First-principles data

Be₅SeS₄ (R3m) was studied in HSE06+D3, where its E_form equals -1.14 eV/atom.

Hg3(BF4)2F4 (P-1) was studied in HSE06+D3, where its V/N equals 14.7 A^3/atom.

Pb₃O₄ (P2₁/c) was studied in r2SCAN, where its net magnetic moment μ equals 0.00 μB/atom.

Within r²SCAN+U, Zn2Mn3O8 (R-3m) (remark: the magnetic order is undecided) is found to have a largest atomic magnetic moment of 2.61 Bohr magnetons, a μ_0M_s of 0.00 T and a magnetic energy difference ΔE = E_other − EFM (lowest-energy other order) of 0.0 meV per magnetic atom.

MgCN2 (R-3m) was studied in r²SCAN0, where its E_form equals -0.75 eV/atom. As measured, it has a formation enthalpy of -61 kcal/mol (298 K).

KSr₄GaAs₂Te₃ (P4₂/m) was studied in r²SCAN+rVV10, where its theoretical density equals 4.40 g/cc, its ΔE vs. competing phases equals 72 meV atom⁻¹ and its cohesive energy per atom equals 3.76 eV/atom.

Mn₄(As₃O₆)(OH)₅ (P1̄) was studied in r²SCAN+U+rVV10, where its B0 equals 36 GPa.

Within r2SCAN, ZrInB (P-3m1) is found to have an E_form of -0.62 eV/atom.

Within r2SCAN, the H interstitial (Hᵢ) in BeGa₂SnAs₄ (I4̄2m) (remark: may include the filling of a band) is found to have a binding energy for single-H insertion of -1.68 eV.

Ti₅Al₃N₃ (P3m1) was studied in r²SCAN+rVV10, where its theoretical density equals 4.31 g/cc, its ΔE vs. competing phases equals 61 meV atom⁻¹, its cohesive energy per atom equals 5.87 eV/atom and its N(EF) equals 0.53 per eV per atom.

The (1 0 3) face of InCl (I4̄2m) was studied in r²SCAN+rVV10, where its E_surf equals 0.24 J/m².

The (0 0 1) face of Ni₂SbAs (Pmmn) was studied in r2SCAN (remark: on (001), next to Ni and Sb), where its r2SCAN final-state (FS) energy of H₂ split into neighbouring adsorbates equals 0.35 eV.

The (2 0 1) face of Zn₂PdO₃ (P4₂/mmc) was studied in r2SCAN (remark: may be polar), where its E_surf equals 1.36 J/m².

The (202̄3) face of Ta₂Co₃Si (P6₃/mmc) was studied in r2SCAN, where its E_surf equals 2.91 J/m².

ThAsS (P4/nmm) was studied in r2SCAN, where its E_form equals -1.76 eV/atom.

LiHfPtGa (F4̄3m) was studied in the study of doping limits (r²SCAN+rVV10, against HSE06's band edges), where its lowest Fermi level attainable by p-type doping, referenced to the VBM equals -0.42 eV and its n-type pinning energy below the CBM equals 0.84 eV.